amorphous In-Zn oxide (In:Zn = 1:3), O atom (neighbours Zn at 1.90 Å (which has 4 O), Zn at 1.92 Å (4 O), Zn at 2.01 Å (4 O), In at 2.36 Å (6 O); H at 2.27 Å; 2.27 Å from the defect) at interstitial H (charge -1; as H on metal; nearest metals Zn at 1.6 Å, Zn at 1.7 Å, In at 2.7 Å, Zn at 2.7 Å and In at 2.8 Å) by HSE06 ΔSCF on r2SCAN geometries (remark: not checked against measurements; a learned potential made the glass; usually not the lowest form at this charge; without the cell's charged background, about 0.2 eV higher per unit of positive charge) => oxygen 1s core-level binding energy minus its mean value in the film without defects -0.23 eV
gas-phase reaction Ge(OtBu)4 + HF → GeF(OtBu)3 + tBuOH by ωB97M-V//PBE0-D3(BJ) (remark: not checked against measurements; the barrier from the reactants' complex may be much higher) => ΔH^‡ at 298 K for one step, referenced to isolated reactants 37.2 kJ/mol, one-step free-energy barrier at T = 298 K and p = 1 bar, measured from the isolated reactants 81 kJ/mol, one-step free-energy barrier at T = 500 K and p = 1 bar, measured from the isolated reactants 111 kJ/mol, one-step free-energy barrier at T = 700 K and p = 1 bar, measured from the isolated reactants 140 kJ/mol